Ta2Zr5 in I4/mmm was studied in LAK (remark: doubtful: it includes the strain energy of another functional's geometry), where its enthalpy of formation equals 0.14 eV atom⁻¹.
Ag4Sn in C2/m was studied in GGA-PBEsol, where its enthalpy of formation equals -0.03 eV atom⁻¹.
Within GGA-PBEsol, CaBi2TiO6 in R3 is found to have an enthalpy of formation of -2.20 eV atom⁻¹.
Within RPA@r2SCAN, NaScS2 in P-3m1 is found to have an enthalpy of formation of -2.07 eV atom⁻¹.
Within MACE-MPA-0 (machine-learned potential), TiNbC2 in P-6m2 is found to have an enthalpy of formation of -0.52 eV atom⁻¹.
Within r²SCAN, BeZn3Se4 in P-43m is found to have an enthalpy of formation of -0.85 eV atom⁻¹.
Sn3Ge4 in R-3m was studied in DFT-LDA (remark: doubtful: it includes the strain energy of another functional's geometry), where its enthalpy of formation equals 0.06 eV atom⁻¹.
NaCaAsO4 in I-4 was studied in r²SCAN, where its enthalpy of formation equals -2.12 eV atom⁻¹.
Within r2SCAN+SOC, Cd2Zn3S3Te2 in Cm (remark: doubtful: it includes the strain energy of another functional's geometry) is found to have an enthalpy of formation of -0.72 eV atom⁻¹.
Within GGA-PBEsol, HgZn3S2Te2 in R3m is found to have an enthalpy of formation of -0.43 eV atom⁻¹.
Zr2CuSn in P4/mmm was studied in GGA-PBEsol, where its enthalpy of formation equals -0.35 eV atom⁻¹.
Cu2AlBSe4 in I-4 was studied in WC, where its enthalpy of formation equals -0.36 eV atom⁻¹.